Calculated properties

At the ωB97X-D3(BJ) level, the gas-phase oxygen transfer Ir(EtCp)(CO) + N2O → IrO(EtCp)(CO) + N2 shows a length of the new iridium–oxygen bond in the first reaction product of 1.78 angstrom, a Mayer bond order of the first product's new iridium–oxygen bond of 1.59 and a Hirshfeld charge q(Ir) in the first product of 0.23 e. At the r2SCAN-D4//ωB97X-D3(BJ) level, an intermediate minimum on the potential energy surface for the gas-phase ligand exchange Nb(CH₃O)₅ + AlCl₃ → Nb(CH₃O)₄Cl + Al(CH₃O)Cl₂ (singlet, with both the old and the new bonds) (remark: not checked against measurements) shows an enthalpy minus the summed enthalpies of the isolated reactants, all at 298 K of -206.4 kJ/mol. According to PBEsol on HSE06 geometries, a rhodium-for-silicon substitution (Rh_{Si}) in 3C-SiC (3C polytype, charge -1, spin 1, about Cs symmetry, nucleus: C with 4 Si at 1.88 to 1.90 Å, 4.76 Å from the atom with the most spin, mean of 4 alike, the higher in isotropic coupling's size of 2 such) (remark: the ground state is unsure) has an isotropic ¹³C hyperfine coupling constant of 7.65 MHz, a dipolar part of the ¹³C hyperfine interaction, (A∥ − A_iso)/2 of 0.35 MHz and a net spin within the atom's Voronoi cell of 0.009 electrons. At the r2SCAN+rVV10//rev-vdW-DF2 level, RuH₂(PF₃)₄* → RuH₂(PF₃)₃* + PF₃* on Al-terminated RuAl(100) with 14.9 preadsorbed Al atoms/nm² (1.61 nm² cell) (remark: the same calculation in rev-vdW-DF2 missed its lab check on clean surfaces' barriers; the layer is metastable) shows an activation energy from the adsorbed reactant of 0.71 eV and an apparent activation energy relative to the gas-phase reactant of 0.04 eV. At the r2SCAN+rVV10 level, a C atom (bonded to O and 2 C; one of 2 alike) of intact adsorbed 2,2,6,6-tetramethyl-3,5-heptanedione (enol) on clean Cu(111) surface (coverage 0.67 per nm²) shows a C–O bond length of 1.27 angstrom, a lower end of the C–C bond-length range of 1.42 angstrom, a maximum C–C bond length of 1.53 angstrom and a vertical distance above the highest heavy atom of the adsorbate-free surface of 3.3 angstrom. According to r2SCAN+rVV10, the band of the rock of CH2 bonded to C and N (mixed with the rock of CH3 bonded to C; the lower in wavenumber of 2 such; 2 modes per cell) at the reacting site after the step O-SiMe3* + SiH2(NEt2)2 → O-SiH2(NEt2)* + SiMe3(NEt2) (earlier: SiMe3(NMe2) binds at O-H and loses NMe2 as HNMe2) on α-cristobalite SiO₂(101) with a single-silanol density of 4.9 nm⁻² (1.6 nm² cell) (remark: the product may have lower forms) has a contribution of the assigned motion to the band of 45 %. According to optB88-vdW//rev-vdW-DF2, the dissociation of adsorbed SiH₃CH₃ into adsorbed SiH₂CH₃ and adsorbed H on the Si-terminated (011) surface of PtSi (b < a < c setting) precovered with 5.1 F per nm² (1.58 nm² cell) (remark: not checked against measurements; it may split as it lands) has a ΔE of reaction with adsorbates at infinite separation of 0.07 eV. According to HISS, an O vacancy near the interface of nitrided SiO2 on 4H-SiC(11-20) (2.6 Å into the amorphous SiO2 from interface 1, at a site bonded to 2 Si, Fermi level at the VBM of 4H-SiC, against O2 molecules) (remark: one site in one model; a charge may be bound only by the small cell; not checked against measurements) has a ΔH_f (q = +1) of 6.76 eV. At the DFT (r2SCAN) level, an oxygen-for-fluorine substitution (O_{F}) in tetragonal MgF₂ shows a nearest-neighbour O–F distance, charge state +3 of 1.43 angstrom and an O off-site displacement, q = +3 of 1.72 angstrom. At the BEEF-vdW on rev-vdW-DF2 geometries level, an ordered monolayer of the thiol C6HF5S (R-SH → RS* + H*, R = pentafluorophenyl, H* on a surface anion) on bare (-111)-oriented monoclinic HfO₂ surface (3.44 molecules per nm², 3 per cell) (remark: this kind of calculation missed its lab check; such changes were mostly too negative; protons moved, so the layer isn't quite the equation's product) shows a surface-dipole contribution to the work function change on coating (vacuum-level step, no band bending) of 0.56 eV. At the PBEsol on rescaled r2SCAN geometries level, an unsupported 0.48-nm-thick nanosheet with (110) faces, made of ScAl [Pm-3m, cubic] (2 atomic layers) (remark: this method missed its lab check on elements' work functions) shows a WF of 3.40 eV. According to DFT (r2SCAN), an O atom (bonded to 3 Ga; 3.04 Å from the defect) at an O vacancy (charge 0; the missing O was bonded to 3 Ga; nearest metals Ga at 1.4 Å, Ga at 1.5 Å, Ga at 2.3 Å, Ga at 3.3 Å and Ga at 3.3 Å) in a-Ga₂O₃ (remark: not checked against measurements; a learned potential made the glass; with the core hole its sign may differ) has an O 1s BE shift (initial state only) vs. mean O BE of the defect-free film of 0.87 eV and an O 1s binding energy shift without final-state effects, relative to the same atom in the absence of the defect of 0.28 eV. According to transition-state theory on r2SCAN+rVV10, one NH3 molecule in amorphous Si₄₄O₆₆ (SiOₓ, x = 1.5) (at one cell's bottleneck, in a ring of 8 Si and 7 O atoms, centred 1.72 Å from the nearest atom of the undisturbed glass, closest contact H to O 1.90 Å) (remark: not checked against measurements; the glass is a bond-switching model; for the intact gas, which may also react with the glass; uncertain by an order of magnitude or more; a real film may be far more permeable) has a log_10 of the 200 °C dilute-gas permeability through that cell, expressed in mol s⁻¹ m⁻¹ Pa⁻¹ of -24.3, a log_10 of the 400 °C dilute-gas permeability through that cell, expressed in mol s⁻¹ m⁻¹ Pa⁻¹ of -21.8 and a log_10 of the 900 °C dilute-gas permeability through that cell, expressed in mol s⁻¹ m⁻¹ Pa⁻¹ of -19.1. According to harmonic transition-state theory on r2SCAN+rVV10//rev-vdW-DF2, N₂H₄* → NH₂NH* + H* on Ir(111) precovered with 7.8 Cl/nm² (1.03 nm² cell) (remark: the same calculation in rev-vdW-DF2 missed its lab check on clean surfaces' barriers; the barrier may be too high, as the path starts above the reactants' lowest state; the layer rearranges into a higher form than its reference, and a lower one may exist; the search may have missed a lower arrangement of the layer; any barrier to entering the layer is left out) has a log₁₀ of the reaction probability per gas-surface collision at 300 °C, without blocking by the layer of 0.0. At the r2SCAN+rVV10 level, the tetragonal (P42/nmc) phase of Hf₀.₅Zr₀.₅O₂ with cation-site Ta on 12.5% of cation sites and anion-site N on 6.25% of anion sites (stress-free, one quasi-random Hf14Zr14Ta4O60N4 cell) (remark: not checked against measurements) shows a minimum pseudocubic lattice parameter of 5.050 angstrom, a b_pc (a_pc ≤ b_pc ≤ c_pc) of 5.075 angstrom and a longest edge of the pseudocubic cell of 5.200 angstrom. According to HSE06 on r2SCAN geometries, an H atom (neighbours In at 1.76 Å (which has 4 O); nearest O at 2.73 and 2.87 Å) at an O vacancy holding one H (charge -1; as H on metal; the missing O was bonded to 1 In, 1 Ga and 2 Zn; nearest metals Ga at 1.7 Å, Zn at 1.9 Å, Zn at 1.9 Å, In at 2.6 Å and Ga at 3.2 Å) in amorphous indium gallium zinc oxide with an atomic ratio of In:Ga:Zn = 4:2:3 (remark: such values missed their lab check, which had only other elements; a learned potential made the glass; metals trap two of the electrons, and in HSE06 such forms are almost never as stable as charge +1) has a C_Q (e²qQ/h) of ²H of 0.059 MHz and a quadrupole asymmetry parameter η of 0.12. According to DD-PBE0 on HSE06 geometries, Y on Zr's site next to Y on Zr's site in HfZrO4 [Pc] (polar orthorhombic phase, Hf and Zr in alternate (001) planes, charge -1, spin 1/2, about C1 symmetry, nucleus: Hf with 7 O at 2.09 to 2.25 Å, 2.1 Å from the atom with the most spin) (remark: this charge is never the stable one) has a net spin within the atom's Voronoi cell of -0.011 electrons. According to ωB97M-V/SMD//B3LYP-D4, the In(OH)F(H₂O)-NHIn(OH)₂(H₂O) + H₂O₂(aq) In-N bond-cleavage step without O-O scission, on a cluster model of InN (3 further explicit waters, etchant at 1 mol/L, a path on which the metal first binds the new group) (remark: this method missed its lab check; includes the metal's uptake of water; the metal may hold too few waters; forms with a further bridge, which can be much lower, were left out) has an electronic energy of the reactant complex relative to the isolated reactants of -118.3 kJ/mol, an electronic energy of the In–O bond-forming first transition state with respect to the separated reactants of -101.4 kJ/mol, an electronic energy of the uncleaved intermediate with a new non-water group attached to the metal, relative to the sum of the isolated reactant energies of -110.8 kJ/mol, an E_elec(TS2, In–N breaking and H transfer) − E_elec(separated reactants) of -47.8 kJ/mol and a ΔE_elec of the product complex vs. separated reactants of -110.3 kJ/mol. According to DD-RSH-CAM, a boron-for-magnesium substitution (B_{Mg}) in Mg₃CdTe₄ [P-43m, cubic] (an ordered alloy) (remark: spin-orbit coupling matters here, and is left out; this method missed its lab check) has a trap level E_t − E_v (1+/1-) of 2.69 eV and a trap depth E_c − E_t (1+/1-) of 0.67 eV. According to PBEsol on rescaled r2SCAN geometries, He bound to the N vacancy in HfN [Fm-3m, cubic] (He next to 3 Hf and 3 N) (remark: not checked against measurements) has a vacancy trapping energy of interstitial helium neglecting zero-point energy (positive when trapping is favorable) of 0.83 eV and an E_b(He–vacancy) for interstitial He (positive = bound, incl. r²SCAN ZPE) of 0.86 eV. At the DFT (r2SCAN) level, an O atom (bonded to 2 Ga and 2 Zn; 2.94 Å from the defect) at interstitial H (charge +1; as a hydroxyl; nearest metals Zn at 2.4 Å, In at 2.7 Å, In at 2.8 Å, Zn at 2.9 Å and Ga at 3.2 Å) in amorphous indium gallium zinc oxide with an atomic ratio of In:Ga:Zn = 1:4:1 (remark: not checked against measurements; a learned potential made the glass; without the cell's charged background, about 0.2 eV higher per unit of positive charge; with the core hole its sign may differ) shows an O 1s BE shift (initial state only) vs. mean O BE of the defect-free film of 0.55 eV and an O 1s binding energy shift without final-state effects, relative to the same atom in the absence of the defect of 0.18 eV. According to optB88-vdW//rev-vdW-DF2, the reaction MoO2(acac)2* → MoO2(acac)* + acac* on Mo(321) precovered with 5.4 CH3 per nm² (1.67 nm² cell, acac: acetylacetonate) (remark: the same calculation in rev-vdW-DF2 missed its lab check on clean surfaces' barriers; the layer rearranges into a higher form than its reference, and a lower one may exist; the barrier may be far too high, as the path may not begin at the reactant's lowest pose; the search may have missed a lower arrangement of the layer; DFT didn't follow the whole path) has an activation energy from the adsorbed reactant of 1.25 eV. At the DFT (r2SCAN) level, a Ga atom (bonded to 5 O at 1.83 to 2.28 Å) in amorphous indium gallium zinc oxide with an atomic ratio of In:Ga:Zn = 1:2:1 (defect-free, quenched sample 7) (remark: such values missed their lab check; a learned potential made the glass) shows a ⁷¹Ga quadrupole coupling C_Q (eQV_zz/h) of 16.1 MHz and a quadrupole asymmetry parameter η of 0.85. According to HSE06 on r2SCAN geometries, an O atom (bonded to 3 Ga; 3.17 Å from the defect) at an O vacancy holding one H (charge -1; as H on metal; the missing O was bonded to 2 Ga and 1 Zn; nearest metals Ga at 1.5 Å, Ga at 1.7 Å, Zn at 2.3 Å, Ga at 3.2 Å and Ga at 3.3 Å) in amorphous indium gallium zinc oxide with an atomic ratio of In:Ga:Zn = 1:3:2 (remark: such values missed their lab check; a learned potential made the glass; metals trap two of the electrons, and in HSE06 such forms are almost never as stable as charge +1) has a NQCC C_Q for ¹⁷O of 4.87 MHz.